{"formula": "trigonal CuLaMgP2", "sg": "P3m1", "case": "-0.8% biaxial strain in the (11-20) plane", "xc": "DFT (r2SCAN)", "ΔE vs. the undeformed cell [meV per atom]": 1.379, "mean in-plane stress σ∥ (positive = tensile) [GPa]": -1.351}
{"formula": "monoclinic BeBrCl3Cu2", "sg": "Cm", "case": "-0.8% biaxial strain in the (010) plane", "xc": "GFN1-xTB (tight binding)", "ΔE vs. the undeformed cell [meV per atom]": 0.446, "mean in-plane stress σ∥ (positive = tensile) [GPa]": -0.401}
{"formula": "orthorhombic HKSn", "sg": "Ama2", "case": "-3% biaxial strain in the (001) plane", "xc": "DFT (PBEsol)", "ΔE vs. the undeformed cell [meV per atom]": 6.143, "mean in-plane stress σ∥ (positive = tensile) [GPa]": -1.188}
{"formula": "h-magnesium oxide", "sg": "P6_3/mmc", "case": "+1.5% biaxial strain in the (11-20) plane, other dimensions held", "xc": "DFT (PBEsol)", "ΔE vs. the undeformed cell [meV per atom]": 4.387, "mean in-plane stress σ∥ (positive = tensile) [GPa]": 4.159}
{"formula": "Ti3Ag", "sg": "Pm-3n", "case": "-1% biaxial strain in the (001) plane", "xc": "PET-OMat-S (machine-learned potential)", "ΔE vs. the undeformed cell [meV per atom]": 2.636, "mean in-plane stress σ∥ (positive = tensile) [GPa]": -2.521}
{"formula": "trigonal AgLaLi2P2", "sg": "P-3m1", "case": "-3% uniaxial strain along [0001]", "xc": "DFT-LDA", "ΔE vs. the undeformed cell [meV per atom]": 6.588, "longitudinal stress in uniaxial tension (+) or compression (−) [GPa]": -4.100}
{"formula": "monoclinic Cs2O2S2W", "sg": "C2/c", "case": "-1.5% biaxial strain in the (001) plane", "xc": "DFT (r2SCAN)", "ΔE vs. the undeformed cell [meV per atom]": 1.336, "mean in-plane stress σ∥ (positive = tensile) [GPa]": -0.495}
{"formula": "GaAl2BN4", "sg": "I-4", "case": "-3% biaxial strain in the (001) plane, other dimensions held", "xc": "AM05", "ΔE vs. the undeformed cell [meV per atom]": 30.07, "mean in-plane stress σ∥ (positive = tensile) [GPa]": -17.67}
{"formula": "zinc blende cadmium sulfide", "case": "+2% uniaxial strain along [001]", "xc": "Stillinger-Weber (force field)", "ΔE vs. the undeformed cell [meV per atom]": 2.722, "longitudinal stress in uniaxial tension (+) or compression (−) [GPa]": 1.763}
{"formula": "MnFe2Co3", "sg": "P4/mmm", "case": "-2.4% biaxial strain in the (110) plane", "xc": "MEAM (force field)", "ΔE vs. the undeformed cell [meV per atom]": 17.26, "mean in-plane stress σ∥ (positive = tensile) [GPa]": -10.48}
{"formula": "HgMgSe2", "sg": "Pmc21", "case": "+1.2% biaxial strain in the (001) plane", "xc": "DFT (PBEsol)", "ΔE vs. the undeformed cell [meV per atom]": 1.881, "mean in-plane stress σ∥ (positive = tensile) [GPa]": 0.909}
{"formula": "rhombohedral potassium lanthanum sulfide", "sg": "R-3m", "case": "-1.5% uniaxial strain along [1-100]", "xc": "DFT (r2SCAN)", "ΔE vs. the undeformed cell [meV per atom]": 1.447, "longitudinal stress in uniaxial tension (+) or compression (−) [GPa]": -1.047}
{"formula": "rhombohedral O12WY6", "sg": "R-3", "case": "+1.5% biaxial strain in the (11-20) plane", "xc": "DFT (PBEsol)", "ΔE vs. the undeformed cell [meV per atom]": 4.556, "mean in-plane stress σ∥ (positive = tensile) [GPa]": 3.611}
{"formula": "tetragonal GaNaO4Zn2", "sg": "I-42m", "case": "-1% biaxial strain in the (110) plane", "xc": "DFT (PBEsol)", "ΔE vs. the undeformed cell [meV per atom]": 1.131, "mean in-plane stress σ∥ (positive = tensile) [GPa]": -1.460}
{"formula": "trigonal AlBGa2P4", "sg": "P3m1", "case": "-1.5% biaxial strain in the (10-10) plane", "xc": "GFN1-xTB (tight binding)", "ΔE vs. the undeformed cell [meV per atom]": 4.333, "mean in-plane stress σ∥ (positive = tensile) [GPa]": -2.316}
{"formula": "rhombohedral strontium carbonate", "sg": "R3m", "case": "-2.25% biaxial strain in the (11-20) plane, other dimensions held", "xc": "DFT (r2SCAN)", "ΔE vs. the undeformed cell [meV per atom]": 6.939, "mean in-plane stress σ∥ (positive = tensile) [GPa]": -3.545}
{"formula": "monoclinic CGe2Si4Sn", "sg": "Cm", "case": "-4.5% biaxial strain in the (001) plane, other dimensions held", "xc": "HISS", "ΔE vs. the undeformed cell [meV per atom]": 59.49, "mean in-plane stress σ∥ (positive = tensile) [GPa]": -11.98}
{"formula": "CuPt-type In0.5Al0.5P", "case": "+2% uniaxial strain along [0001]", "xc": "GFN1-xTB (tight binding)", "ΔE vs. the undeformed cell [meV per atom]": 2.983, "longitudinal stress in uniaxial tension (+) or compression (−) [GPa]": 1.991}
{"formula": "tetragonal AlBP2", "sg": "P-4m2", "case": "+1% biaxial strain in the (001) plane", "xc": "DFT (r2SCAN)", "ΔE vs. the undeformed cell [meV per atom]": 2.110, "mean in-plane stress σ∥ (positive = tensile) [GPa]": 2.147}
{"formula": "monoclinic Ag2AuCa3Pt3Sr3", "sg": "C2", "case": "+2.4% biaxial strain in the (100) plane, other dimensions held", "xc": "PET-OMat-S (machine-learned potential)", "ΔE vs. the undeformed cell [meV per atom]": 9.599, "mean in-plane stress σ∥ (positive = tensile) [GPa]": 2.248}
{"formula": "orthorhombic distrontium cuprate", "sg": "Immm", "case": "+1% biaxial strain in the (010) plane", "xc": "PET-OMAD-S (machine-learned potential)", "ΔE vs. the undeformed cell [meV per atom]": 1.769, "mean in-plane stress σ∥ (positive = tensile) [GPa]": 1.907}
{"formula": "weberite-type La3O7Ta", "case": "-2% uniaxial strain along [010]", "xc": "DFT (r2SCAN)", "ΔE vs. the undeformed cell [meV per atom]": 2.755, "longitudinal stress in uniaxial tension (+) or compression (−) [GPa]": -2.973}
{"formula": "2H-silicon carbide", "sg": "P6_3mc", "case": "+1.5% shear strain between [1-100] and [0001]", "xc": "DFT (PBEsol)", "ΔE vs. the undeformed cell [meV per atom]": 1.089, "τ_shear [GPa]": 2.248}
{"formula": "tetragonal Al2GaN3", "sg": "P4/nmm", "case": "-1.2% biaxial strain in the (110) plane", "xc": "DFT (PBEsol)", "ΔE vs. the undeformed cell [meV per atom]": 3.660, "mean in-plane stress σ∥ (positive = tensile) [GPa]": -5.661}
{"formula": "tetragonal Cu8Ir", "sg": "I4/mmm", "case": "-0.75% uniaxial strain along [110]", "xc": "PET-MAD-S 1.6 (machine-learned potential)", "ΔE vs. the undeformed cell [meV per atom]": 0.163, "longitudinal stress in uniaxial tension (+) or compression (−) [GPa]": -0.590}
{"formula": "tetragonal Al2AsIn2P3", "sg": "P-4m2", "case": "+3% uniaxial strain along [110], other dimensions held", "xc": "mBEEF", "ΔE vs. the undeformed cell [meV per atom]": 7.025, "longitudinal stress in uniaxial tension (+) or compression (−) [GPa]": 3.284}
{"formula": "rhombohedral Cd5Se8Sn3", "sg": "R-3m", "case": "-3% biaxial strain in the (0001) plane", "xc": "PET-OMat-S (machine-learned potential)", "ΔE vs. the undeformed cell [meV per atom]": 11.47, "mean in-plane stress σ∥ (positive = tensile) [GPa]": -2.499}
{"formula": "tetragonal Au4Ti", "sg": "I4/m", "case": "+0.8% biaxial strain in the (110) plane", "xc": "DFT (r2SCAN)", "ΔE vs. the undeformed cell [meV per atom]": 1.217, "mean in-plane stress σ∥ (positive = tensile) [GPa]": 1.392}
{"formula": "kesterite-type CZTS", "case": "+2.4% biaxial strain in the (001) plane", "xc": "DFT (r2SCAN)", "ΔE vs. the undeformed cell [meV per atom]": 5.908, "mean in-plane stress σ∥ (positive = tensile) [GPa]": 1.948}
{"formula": "tetragonal Ge2Si3Sn", "sg": "I-4m2", "case": "-2.4% uniaxial strain along [001]", "xc": "DFT-LDA", "ΔE vs. the undeformed cell [meV per atom]": 3.760, "longitudinal stress in uniaxial tension (+) or compression (−) [GPa]": -2.128}
{"formula": "Au2CuSn", "sg": "R3m", "case": "-1.5% biaxial strain in the (10-10) plane", "xc": "r2SCAN+D3(BJ)-ATM", "remark": "doubtful", "ΔE vs. the undeformed cell [meV per atom]": 1.319}
{"formula": "monoclinic AlCdN3Si", "sg": "P2_1", "case": "-3% biaxial strain in the (100) plane", "xc": "DFT (r2SCAN)", "ΔE vs. the undeformed cell [meV per atom]": 24.48, "mean in-plane stress σ∥ (positive = tensile) [GPa]": -11.58}